First-principles data

cubic HfC (100)/hexagonal ZnO (10$\bar{1}$0) interface by r2SCAN+rVV10 => shortest distance across 2.18 Å, interface dipole -0.449 eV
P4/mbm V3B2(100) on P42/mnm ZnF2(101) by r2SCAN+rVV10 => shortest distance across 1.92 Å, interface dipole -1.16 eV